DFT results

With r2SCAN meta-GGA, we obtain for monoclinic indium aluminum selenide (InAlSe$_{3}$) (Cm) an electronic part of the relative permittivity at the r²SCAN level of 6.19.
With r2SCAN meta-GGA, we obtain for rhombohedral indium hafnium oxide (In$_{3}$HfO$_{6}$) (R$\bar{3}$) a crystallographic density D$_{x}$ of 7.56 g cm⁻³, a formation energy ΔE$_{cp}$ relative to the most competing phases of 179 meV/atom, an atomization energy per atom of 5.26 eV/atom and a density of states at the Fermi level of 0.13 per eV per atom.
Calculations on tetragonal Ge1 Ni2 Sc2 Te1 (I$\bar{4}$2d) with r2SCAN with the gap of HSE06, with independent particles yield a film k at 365 nm of 2.30 and a 365 nm refractive index (RI) of the film of 3.36.
Calculations on cubic gallium tin antimonide (GaSn$_{3}$Sb$_{4}$) (Pm$\bar{3}$m) with r2SCAN meta-GGA yield a r.m.s. velocity on the Fermi surface of 11.12 10⁵ m/s, an ω$_{p}$ (E ∥ a) of 7.62 eV, a plasma frequency along the b axis of 7.62 eV and an intraband plasma frequency for c-axis polarisation of 7.62 eV.
Measurements on TaB (orthorhombic, Cmcm) find a density of 14.29 g/cm³ (theoretical density). With r2SCAN meta-GGA, we obtain for tetragonal tantalum boride (TaB) (I4$_{1}$/amd) a crystallographic density D$_{x}$ of 14.18 g cm⁻³, a formation energy ΔE$_{cp}$ relative to the most competing phases of 22 meV/atom, an atomization energy per atom of 7.94 eV/atom and a density of states at the Fermi level of 0.22 per eV per atom.
Calculations on LuTa7O19 (P-6c2) with Boltzmann equation in r2SCAN yield an average frequency-normalised phonon broadening at 300 K at the r2SCAN level of 5.5 %.
Calculations on PbPt2Al4O11 (P63mc) with r2SCAN meta-GGA yield a bulk modulus K of 179 GPa.
Calculations on monoclinic Ca1 O4 Sr1 (C2/m) with r2SCAN meta-GGA yield an electronic part of the relative permittivity at the r²SCAN level of 3.17.
With r2SCAN meta-GGA, we obtain for full-Heusler Co$_{2}$MnGe an elastic shear modulus of 108 GPa and a Young's modulus (Y) of 277 GPa.
With r2SCAN meta-GGA, we obtain for hexagonal C3 Cr4 N1 (P$\bar{6}$m2) (spin-orbit: if heavy) a lowest principal value of ρ$_{e}$-ph at 300 K from r2SCAN with any correction for spin-orbit interaction of 5.68 μΩ cm, a ratio of worst-direction to best-direction resistivity in r2SCAN, after any SOC correction of 1.69, a phonon contribution to the resistivity at 77 K from Ziman's formula with the r2SCAN functional and any spin-orbit coupling (SOC) correction of 0.14 μΩ cm, a temperature coefficient of the phonon-limited resistivity at 300 K (r2SCAN, with any spin-orbit correction) of 0.561 % per K, a r2SCAN Drude scattering time τ of electrons at 300 K, including any SOC correction of 52.3 fs and a Drude plasma frequency from r2SCAN, SOC-corrected where applicable of 3.46 eV.
Calculations on the (12$\bar{3}$2) surface plane of rhombohedral Ta$_{2}$NiBe$_{3}$ intermetallic (R$\bar{3}$m) with r2SCAN meta-GGA yield a work function φ of 4.22 eV.
Calculations on orthorhombic Al4 Be4 C2 S3 Se3 (Pmm2) (temperature: 300) with r2SCAN meta-GGA yield a κ$_{L}$ along the highest-κ direction at 300 K (r2SCAN, BTE) of 63.06 W/(m·K), an average LTC at 300 K excluding isotope scattering, from r2SCAN Boltzmann transport calculations of 59.36 W/(m·K), a τ$_{4ph}$⁻¹/τ$_{tot}$⁻¹ for heat-carrying modes (r2SCAN-BTE, T = 300 K) of 4.4 %, a MFP below which phonons contribute 50% of κ$_{lat}$ at 300 K (r²SCAN, BTE) of 116.2 nm, a lattice thermal conductivity κ$_{a}$ at 300 K from r2SCAN BTE calculations of 63.06 W/(m·K) and a phonon thermal conductivity along b at 300 K from r²SCAN Boltzmann transport calculations of 61.66 W/(m·K).